DFT results

## Bi1 O5 Sr2 Tl1 (No. 71)
DD-RSH-CAM results
calculated min. direct gap: 4.094 eV

## C1 La2 Pb2 Ru2 (No. 12), P = 2 GPa
r2SCAN results
V/N: 22.6 Å³ per atom

## F2 Fe1 S6 (No. 2), ferromagnetically ordered
HSE06 results
calculated VBM–CBM gap: 2.51 eV

## Hf2 Se1 Te5 Zr1 (No. 156)
rev-vdW-DF2 results
D(E) averaged from about 0.2 eV below to about 0.2 eV above EF: 0.280 states/eV per atom

## Al5 Ru2 Ti1 (No. 8)
optB88-vdW results
remark: doubtful: it includes the strain energy of another functional's geometry
ΔHf: -0.33 eV/atom

## C14H14Cl2HgN2O (P-1), at 3 GPa
TASK results
remark: doubtful
electron effective mass m*: 2.80 m₀

## C6H10Se6 (No. 5), P = 6 GPa
HSE12 results
calculated VBM–CBM gap: 1.73 eV

## Co3 Ni4 Pd1 (No. 25)
EAM (force field) results
bulk modulus K: 171 GPa

## Al5 Co2 Ni2 Pt1 (No. 38)
PBEsol results
V/N: 12.1 Å³ per atom

## Cr2Pd3Ir3 (Fmmm)
PBEsol results
bulk modulus K: 270 GPa

## CaPb2Nb3O9 (P-3m1)
MACE-MPA-0 (machine-learned potential) results
V/N: 13.7 Å³ per atom

## USn (P63/mmc)
PBEsol+SOC results
D(E) averaged from about 0.2 eV below to about 0.2 eV above EF: 2.465 states/eV per atom
highest spin moment of any atom: 2.241 Bohr magnetons
magnitude of the largest atomic orbital magnetic moment: 1.281 Bohr magnetons
total energy with respect to the P4/mmm structure: 403.2 meV/atom

## Bi2O2Te (I4/mmm)
r2SCAN results
bulk modulus K: 80 GPa

## Rh5Cu3 (Cmmm)
HSE06 results
remark: without LO-TO splitting
highest optical phonon frequency at Γ: 238 cm-1

## Mn5 Ru1 (No. 38)
PBEsol results
V/N: 10.9 Å³ per atom

## Mg1 Na2 S1 Se3 Sn1 (No. 8)
PBEsol results
V/N: 28.6 Å³ per atom

## Al1 Co1 Pt1 (No. 12)
MACE-MPA-0 (machine-learned potential) results
remark: without LO-TO splitting
highest optical phonon frequency at Γ: 284 cm-1

## Al6 As1 N2 P3 (No. 156)
MACE-MPA-0 (machine-learned potential) results
V/N: 17.5 Å³ per atom

## Se2 Ta1 (No. 166), fixed TaS2 cell
r2SCAN+D3(BJ) results
elastic tensor component C33: 147.7 GPa
elastic tensor component C44: 31.24 GPa
Poisson's ratio (Voigt–Reuss–Hill average): 0.272

## chalcopyrite AgInSe2, biaxial ε∥ = +0.5%, (110) plane
OFR2 results
elastic strain energy: 0.221 meV/atom
average in-plane normal stress (+ tensile, − compressive): 0.356 GPa

## S1 Sb2 Te2 (No. 10), +2% [010] uniaxial strain
rev-vdW-DF2 results
elastic strain energy: 1.964 meV/atom
uniaxial stress σ (positive in tension): 1.037 GPa

## Mg2 O6 W1 Yb1 (No. 146), fixed Mg2ScWO6 cell
HSE06+BSE results
Eb (lowest direct exciton): 1.302 eV
optical gap (lowest bright exciton): 3.998 eV
n_BSE(589 nm): 2.141

## C2 Co5 Ga1 (No. 71), biaxial ε∥ = -0.5%, (001) plane
PBEsol results
V/N: 9.3 Å³ per atom

## RuNiCu (Imm2), +1.6% uniaxial strain along [010]
r2SCAN results
V/N: 12.0 Å³ per atom